DFT results

dibismuth triselenide (space group No. 11), -3% biaxial strain in the (100) plane; DFT (r2SCAN); longest distance from Bi to its first shell of neighbours 3.138 Å; strain normal to the (100) plane 3.279 %